Calculated properties

With HSE06-D3(BJ)//r2SCAN+rVV10 with a ωB97M-V cluster correction, we obtain for the reaction O-SiH(NMe2)2* + NH3 → O-Si(NH2)(NMe2)2* + H2 (co-reactant's ligand exchange; following O-H* + SiH(NMe2)3 → O-SiH(NMe2)2* + HNMe2; the grafted Si is bonded to one O of the surface) on OH-terminated α-cristobalite SiO2(101) with 4.9 OH nm⁻² as single silanols (1.63 nm² cell) (remark: r2SCAN+rVV10 missed its lab check on barriers; a higher saddle may lie on the way) an activation barrier (from the adsorbed state) of 1.84 eV, a transition-state energy (relative to the separated reactants) of 1.20 eV and a reverse barrier (from the adsorbed products) of 1.39 eV.